We ran DFT-PBEsol on Ni9AuSn2 [P4/mmm] (remark: without LO-TO splitting) and found that its highest Γ-point phonon frequency is 259 cm⁻¹.

We ran PET-OMat-S (machine-learned potential) on Ga7N2P5 [I-4m2] (remark: without LO-TO splitting) and found that its highest Γ-point phonon frequency is 488 cm⁻¹.

When CoPt4Ni8 [C2/m] is calculated with EAM (force field) (remark: without LO-TO splitting), the highest Γ-point phonon frequency is 275 cm⁻¹.

We ran PET-OMat-S (machine-learned potential) on SrFeSn2Ge [I4mm] (remark: without LO-TO splitting) and found that its highest Γ-point phonon frequency is 293 cm⁻¹.

When Nb6Si2BC [C2/m] is calculated with PET-OMat-S (machine-learned potential) (remark: without LO-TO splitting), the highest Γ-point phonon frequency is 706 cm⁻¹.

We ran PET-OMat-S (machine-learned potential) on Ni2Co3Ga [Cmmm] (remark: without LO-TO splitting) and found that its highest Γ-point phonon frequency is 267 cm⁻¹.

We ran SevenNet-l3i5 (machine-learned potential) on TiAu2Zn [P4/mmm] (on the lattice of TiAu2Al) (remark: doubtful: it relaxed to a cell whose proportions differ from the given one's by over 8%; without LO-TO splitting) and found that its highest Γ-point phonon frequency is 235 cm⁻¹.

When LaZnAl2Ga [I4mm] is calculated with PET-OMAD-S (machine-learned potential) (remark: without LO-TO splitting), the highest Γ-point phonon frequency is 268 cm⁻¹.

We ran DFT-PBEsol on Rb2CdSnTe4 [I-42m] (remark: without LO-TO splitting) and found that its highest Γ-point phonon frequency is 189 cm⁻¹.

We ran DFT-PBEsol on BaHgSi [P63/mmc] (remark: without LO-TO splitting) and found that its highest Γ-point phonon frequency is 245 cm⁻¹.

When AlTa2W8 [C2/m] is calculated with DFT-PBEsol (remark: without LO-TO splitting), the highest Γ-point phonon frequency is 308 cm⁻¹.

When BaLuTe2F [P4/mmm] is calculated with DFT-PBEsol (remark: without LO-TO splitting), the highest Γ-point phonon frequency is 376 cm⁻¹.